First-principles data

Compound, Symmetry, Functional, Result, experimental value
Lu3Se4, C2/m, r2SCAN+rVV10, density 8.05 g/cm³; formation energy with respect to competing phases -8 meV/atom; energy of cohesion 5.56 eV per atom; electronic DOS g(EF) 0.25 per eV per atom, -
Rh2Al4O9, P-3c1, r2SCAN, density 5.50 g/cm³; formation energy with respect to competing phases 65 meV/atom; energy of cohesion 5.84 eV per atom, -
LiRb3Br4, P4/nmm, r2SCAN+rVV10, density 3.42 g/cm³; formation energy with respect to competing phases 16 meV/atom; energy of cohesion 3.17 eV per atom, -
alpha-BiB3O6, C2, r2SCAN, density 4.93 g/cm³; formation energy with respect to competing phases 12 meV/atom; energy of cohesion 6.09 eV per atom, density 4.9 g/cm³
VTa2B2, P4/mbm, r2SCAN, density 12.41 g/cm³; formation energy with respect to competing phases -49 meV/atom; energy of cohesion 7.41 eV per atom; electronic DOS g(EF) 0.29 per eV per atom, -
GaIn2Te4, R-3m, optB86b-vdW, density 6.50 g/cm³; formation energy with respect to competing phases 35 meV/atom; electronic DOS g(EF) 0.21 per eV per atom, -
Ag4Li, I4/m, r2SCAN, density 8.69 g/cm³; formation energy with respect to competing phases 0 meV/atom; energy of cohesion 2.71 eV per atom; electronic DOS g(EF) 0.25 per eV per atom, -
NbRu2Ge, Fm-3m, PBEsol, density 10.58 g/cm³; formation energy with respect to competing phases 91 meV/atom; electronic DOS g(EF) 1.49 per eV per atom, -